Hf(CH3O)4···NH2 pre-reaction complex for gas-phase abstraction leading to Hf(CH3O)3(HCHO) + NH3, 2S+1 = 2 by PW6B95-D3(BJ)//ωB97X-D3(BJ) (remark: not checked against measurements) → ΔH_298 with respect to the isolated reactants -38.9 kJ/mol